{"formula": "orthorhombic CaTiO3", "sg": "Pnma", "experiment": "band gap 3.46 eV (orthorhombic perovskite)", "xc": "DD-r2SCANH", "calculated band-gap energy [eV]": 4.3}
{"formula": "Cs₂F₂GdH₄Na", "sg": "Imm2, #44", "xc": "HSE06 hybrid DFT", "calculated band-gap energy [eV]": 4.2}
{"formula": "BiNaO₅Si", "sg": "P1̄, #2", "xc": "r2SCAN meta-GGA", "calculated band-gap energy [eV]": 1.7}
{"formula": "Bi₂Sr₄Te", "sg": "I4̄2d, #122", "xc": "r2SCANh", "calculated band-gap energy [eV]": 1.9}
{"formula": "BiCa₂I", "sg": "R3̄m, #166", "xc": "HSE06 with spin-orbit coupling", "calculated band-gap energy [eV]": 1.1}
{"formula": "Ge₃MnMoNbZr₃", "sg": "Immm, #71", "xc": "r2SCAN meta-GGA", "calculated band-gap energy [eV]": 0.0}
{"formula": "Ba2GaSbO6", "sg": "Fm-3m", "xc": "DD-r2SCANH with spin-orbit coupling", "calculated band-gap energy [eV]": 3.0}
{"formula": "Cs₃Ga₄Te₈Tl", "sg": "P2, #3", "xc": "r2SCAN meta-GGA", "calculated band-gap energy [eV]": 1.3}
{"formula": "chalcopyrite ZnGeAs2", "sg": "I-42d", "experiment": "band gap 1.15 eV (chalcopyrite, at Γ)", "xc": "QSGW", "calculated band-gap energy [eV]": 1.3}
{"formula": "HgNa₃O₇Y₃", "sg": "R3, #146", "xc": "HSE06 hybrid DFT", "calculated band-gap energy [eV]": 3.6}
{"formula": "As₂Pt₂RuSb₂Te₂", "sg": "Pbca, #61", "xc": "HSE06 hybrid DFT", "calculated band-gap energy [eV]": 0.3}
{"formula": "CdGa₄Sb₄Te₄Zn₃", "sg": "Pm, #6", "xc": "DD-r2SCANH with spin-orbit coupling", "calculated band-gap energy [eV]": 1.1}
{"formula": "CuGaSi2P4", "sg": "I-42m", "xc": "DD-r2SCANH with spin-orbit coupling", "calculated band-gap energy [eV]": 1.1}
{"formula": "CuHf₃O₂₄V₈", "sg": "P1̄, #2", "xc": "HSE06 hybrid DFT", "calculated band-gap energy [eV]": 2.4}
{"formula": "N₃Nb₂Sn₂Ti₂", "sg": "P3̄m1, #164", "xc": "r2SCAN meta-GGA", "calculated band-gap energy [eV]": 0.0}
{"formula": "Cs2MgSiS4", "sg": "C2/c", "xc": "HSE06 hybrid DFT", "calculated band-gap energy [eV]": 3.6}
{"formula": "Br₆NaRb₂Ru", "sg": "I4/m, #87", "xc": "HSE06 hybrid DFT", "calculated band-gap energy [eV]": 2.0}
{"formula": "CaBe2N2", "sg": "I4/mcm", "xc": "HSE06 hybrid DFT", "calculated band-gap energy [eV]": 2.5}
{"formula": "Ge₄Ti₅", "sg": "Pnma, #62", "xc": "DFT (PBEsol)", "calculated band-gap energy [eV]": 0.0}
{"formula": "Be₅N₄Ti", "sg": "Pbcm, #57", "xc": "HSE06 hybrid DFT", "calculated band-gap energy [eV]": 1.4}
{"formula": "CdLa₃P₃Te", "sg": "R3m, #160", "xc": "G0W0 with spin-orbit coupling", "calculated band-gap energy [eV]": 0.3}
{"formula": "Cd2Ta2O7", "sg": "Fd-3m", "experiment": "band gap 3.35 eV", "xc": "HSE06 hybrid DFT", "calculated band-gap energy [eV]": 3.6}
{"formula": "As₂F₆Mg₃O₆Sb₂", "sg": "Fmm2, #42", "xc": "G0W0 with spin-orbit coupling", "calculated band-gap energy [eV]": 6.1}
{"formula": "Zn5Te4S", "sg": "R3m", "xc": "HSEsol", "calculated band-gap energy [eV]": 1.4}
{"formula": "Ba₄LiSbTe₃", "sg": "P3m1, #156", "xc": "HSE06 hybrid DFT", "calculated band-gap energy [eV]": 1.6}
{"formula": "MgO₄SiZn", "sg": "Imma, #74", "xc": "r2SCAN meta-GGA", "calculated band-gap energy [eV]": 4.0}
{"formula": "AlBe₃CuO₅", "sg": "P6₃mc, #186", "xc": "r2SCAN+U", "calculated band-gap energy [eV]": 3.3}
{"formula": "MnO₄SmSr", "sg": "I4mm, #107", "xc": "r2SCAN+U", "remark": "4f levels left out", "calculated band-gap energy [eV]": 0.0}
{"formula": "NaScS2", "sg": "R-3m", "xc": "DD-r2SCANH", "calculated band-gap energy [eV]": 3.2}
{"formula": "GaNa₂RhSe₄", "sg": "P2/m, #10", "case": "start: r²SCAN", "xc": "GW (G0W0 from r2SCAN)", "calculated band-gap energy [eV]": 1.6}
{"formula": "BaMg₂N₂", "sg": "P3̄m1, #164", "xc": "DD-RSH-CAM with spin-orbit coupling", "calculated band-gap energy [eV]": 2.3}
{"formula": "orthorhombic lanthanum indate", "sg": "Pnma, #62", "xc": "HSEsol", "calculated band-gap energy [eV]": 4.4}